According to rev-vdW-DF2, the reaction Mo(C2H4)Cl4* → MoCl4* + C2H4* on Mo(110) (remark: this method missed its lab check; no saddle was found on the path) has an energy of the proposed path's top above the adsorbed reactant of 0.72 eV.
According to r²SCAN, a carbon divacancy ($\mathrm{V_{C}}$–$\mathrm{V_{C}}$) in 4H-SiC (both defects at cubic (k) sites of the C sublattice, net magnetic moment 1 μB when the charge is -1 and 0 μB when it is -2) (remark: such barriers missed their lab check, and real ones can be far lower) has a classical capture barrier from the configuration-coordinate curves (electron capture at charge -1) of 0.03 eV and a Marcus capture barrier (electron capture at charge -1) of 0.02 eV.